Computed values

With HISS+SOC, we obtain for the BaIrGe(100) surface [P4/nmm, no. 129] (t_film = 8.4 Å) a work function Φ of 2.7 eV.

Calculations on the (11-20) surface of BaAuO2 [P63/mmc] (8.4 Å film) with WC yield a work function Φ of 4.4 eV.

With GGA-PBEsol, we obtain for the Hf2Se3(010) surface [C2/c, no. 15] (t_film = 5.6 Å) a work function Φ of 4.0 eV.

Calculations on the NbFe2In(110) surface [Fm-3m, no. 225] (t_film = 4.3 Å) with r2SCAN+SOC yield a work function Φ of 4.4 eV.

Calculations on the Zr4NbC4(001) surface [I4/m, no. 87] (t_film = 7.0 Å) with GGA-PBEsol yield a work function Φ of 3.7 eV.

With r²SCAN, we obtain for the (010) surface of In5AlAs3Sb3 [Amm2] (8.6 Å film) a work function Φ of 4.4 eV.

With r²SCAN, we obtain for the CrB-type ScSi(100) surface [Cmcm, no. 63] (t_film = 9.9 Å) a work function Φ of 4.0 eV.

With r²SCAN, we obtain for a (110) film of Nb4Mo (about 10 Å thick ({310} on the underlying cubic axes)) a work function Φ of 3.7 eV.

With r²SCAN, we obtain for the Ti2NbC(010) surface [C2/m, no. 12] (t_film = 10.6 Å) a work function Φ of 3.2 eV.

Calculations on the NbRu3Ni2Al4(010) surface [Amm2, no. 38] (t_film = 8.4 Å) with GGA-PBEsol yield a work function Φ of 4.9 eV.

With HSE12s, we obtain for the ZrV3C4(11-20) surface [R-3m, no. 166] (t_film = 6.0 Å) a work function Φ of 3.8 eV.

Calculations on the (0001) surface of Ti2Pt3Zn2 [R-3m] (13.2 Å film) with LDA yield a work function Φ of 4.7 eV.

With GGA-PBEsol, we obtain for the ZrAu2(100) surface [I4/mmm, no. 139] (t_film = 5.3 Å) a work function Φ of 4.3 eV.

With r2SCAN+D3(BJ)-ATM, we obtain for the SrPd2ZnAl(100) surface [I-4m2, no. 119] (t_film = 6.3 Å) a work function Φ of 3.7 eV.

With r²SCAN, we obtain for the Sr2Pd2Ga(100) surface [C2/c, no. 15] (t_film = 9.8 Å) a work function Φ of 2.7 eV.

With r2SCAN+SOC, we obtain for the LaRh2Si2N(100) surface [I4/mmm, no. 139] (t_film = 4.0 Å) a work function Φ of 4.2 eV.

Calculations on the Zr4NbZn5(110) surface [P4/mmm, no. 123] (t_film = 7.1 Å) with optB88-vdW yield a work function Φ of 4.3 eV.

Calculations on the RhAg2F8(100) surface [C2/m, no. 12] (t_film = 14.5 Å) with r²SCAN (remark: doubtful) yield a work function Φ of 7.2 eV.

With GGA-PBEsol, we obtain for the (11-20) surface of Hf4AuZnC2 [P-6m2] (4.9 Å film) a work function Φ of 3.6 eV.

With TM, we obtain for a sheet of TiMoSeTe3 [C2/m] (2 layers) a work function Φ of 5.3 eV.

With r²SCAN, we obtain for the KCrSeTe(11-20) surface [R3m, no. 160] (t_film = 3.9 Å) a work function Φ of 3.9 eV.

With HSE, we obtain for the Ni2CuAl(100) surface [I4/mmm, no. 139] (t_film = 7.4 Å) a work function Φ of 4.6 eV.

With HSE, we obtain for the ordered Sc2In0.5Al0.5(11-20) surface [P-6m2, no. 187] (t_film = 7.4 Å) a work function Φ of 3.9 eV.

With HISS, we obtain for the BaMg2Au(11-20) surface [R3m, no. 160] (t_film = 9.6 Å) a work function Φ of 2.9 eV.